interstitial Zn near the interface of amorphous SiO2 on amorphous InGaZnO4 (model 2), 3.9 Å into the amorphous SiO2 from interface 2, bonded to 3 O at charge +2, unbonded at charge 0 / hybrid DFT (HSE06) (remark: one site in one model; one charge is only metastable; not converged with the cell's size; its depth differs with its charge; this method missed its lab check) / ε(+2/+1) − E_VBM, a-InGaZnO4 4.11 eV / (+2/+1) charge transition level below the CBM of amorphous InGaZnO4 -1.49 eV / ε(+2/+1) − E_VBM, a-SiO2 5.05 eV / (+2/+1) charge transition level below the CBM of amorphous SiO2 2.42 eV / ε(+2/0) − E_VBM, a-InGaZnO4 3.77 eV / (+2/0) charge transition level below the CBM of amorphous InGaZnO4 -1.15 eV
Al on Ga's site near the interface of amorphous Al2O3 on amorphous InGaZnO4, 0.3 Å into the amorphous InGaZnO4 from interface 2, at a site bonded to 5 O / DFT (r2SCAN) (remark: one site in one model; a metastable level in HSE06; the glass itself may hold the carrier; involves a charge at which the stack's own anions bond to each other; not converged with the cell's size; the same calculation in HSE06 missed its lab check) / ε(+2/+1) − E_VBM, a-InGaZnO4 0.40 eV